Computed values

| Compound | Space group | Theory | Result | measured |
|---|---|---|---|---|
| As1 Ca8 Fe8 La8 O48 Sn7 | P1, triclinic | r²SCAN+U | ΔH$_f$ -2.66 eV per atom | - |
| Ag2 Ge1 In2 S6 | Cc, monoclinic | hybrid DFT (HSE06) | calculated direct band gap 2.02 eV; calculated electronic band gap E$_g$ with SOC included 2.01 eV | optical gap = 1.96 eV (single crystal, 300 K, at fixed absorption level 300 cm-1, optical transmission), optical gap = 2.0 eV (single crystal, 200 K) |
| N1 Ti4 Zr1 (100) surface | C2/c, monoclinic | DFT (r2SCAN) | E$_{vac}$ − E$_F$ 3.61 eV | - |
| Zr3Rh5 | Cmcm | DFT (r2SCAN) | incompressibility 196 GPa | - |